Computed values

compound & system & method & remark & log10 θ_mol,eq (fractional, non-reactive) at 250 °C \\
\hline
a-SiO2 with a surface OH coverage of 4.1 per nm² & trimethylindium adsorbed, 1.45 nm² surface unit cell, gas-phase pressure of 10 Pa & transition-state theory on optB88-vdW//r2SCAN+rVV10 & not checked against measurements; one patch of a glass that a learned potential made; the slab has a lower form & -6.9 \\
bare ruthenium(0001) & HfCl4 adsorbed on a full inhibitor layer of acetic acid (bound by AcOH → C2H3O2* + ½ H2; 7.6 per nm²), less one molecule per cell,, 1.57 nm² surface unit cell, gas-phase pressure of 10 Pa & transition-state theory on rev-vdW-DF2//r2SCAN+rVV10 & not checked against measurements; the inhibitors move aside, over an unknown barrier; with estimated vibrations & -6.2 \\